Calculated properties

crystal  symmetry  method  Re εr at 633 nm wavelength  absorptive part ε2 of the complex permittivity for 633 nm light
InNiMg4  Immm  r2SCAN  -21  26
Ru4ScY3  P4/mmm  r2SCAN  0.67  11
simple cubic Po  -  r2SCAN+rVV10  -30  1.7
Zn6PtNi5  Cmmm  r2SCAN  -7.0  16
Ir2PtZn8  Cmmm  r2SCAN  -8.8  18
AgYSi  Pnma  r2SCAN  7.2  24
InIrSm  P-62m  r2SCAN  0.92  15
Zr2Mg  R-3m  r2SCAN  -4.9  25